DFT results

HfZr2SeSTe4 in Cm by optPBE-vdW -> ΔHf -1.10 eV atom⁻¹